DFT results

amorphous phase of InGaZnO₄ (3 K/ps quench), O atom (bonded to 1 Ga and 2 Zn at 1.82 to 1.96 Å), defect-free, quenched sample 7 by r2SCAN with semicore states (remark: such values missed their lab check; a learned potential made the glass) → quadrupole coupling C_Q of ¹⁷O 5.23 MHz